Calculations on Sn4SO2Se3Te2 (Pm) with rev-vdW-DF2 (remark: doubtful: the cell and its end members may not have kept one structure) yield an E_mix (ref. Sn4S3Se3Te2 and Sn4O3Se3Te2, both Pm) of 12.98 meV atom⁻¹.